ZnCd5SeSTe4 [P3m1, no. 156], 1/1 superlattice | Stillinger-Weber (force field) | shear modulus (Hill average) 24.11 GPa | Young's modulus (Hill average) 62.15 GPa | elastic constant C11 81.54 GPa | elastic constant C12 33.60 GPa | elastic constant C13 30.61 GPa | elastic constant C33 88.50 GPa
Ir2PtNi [I-4m2] | PBEsol | bulk modulus 326 GPa
Zn4SSeTe2 [I-4, no. 82] | PBEsol | hole mass (harmonic mean over directions) 0.253 m_e
Ti2MoRu4Ag [P4/mmm] | r2SCAN | energy of formation -0.2 eV/atom
Pt3Cu2 [R-3m] | MACE-MPA-0 (machine-learned potential) | bulk modulus 209 GPa
Cu2CrSbTe4 [R-3m, no. 166], 1/1 superlattice | MACE-MPA-0 (machine-learned potential) | shear modulus (Hill average) 7.43 GPa | Young's modulus (Hill average) 20.82 GPa | elastic constant C11 40.27 GPa | elastic constant C12 15.35 GPa | elastic constant C13 34.79 GPa | elastic constant C33 138.3 GPa
NaCuMnTeSe [P3m1, no. 156], 3/3 superlattice | PBEsol | net moment 1.0 μB/atom
L10 VIr | vdW-DF-C09 | density of states within about 0.4 eV of the Fermi level 1.081 states/eV per atom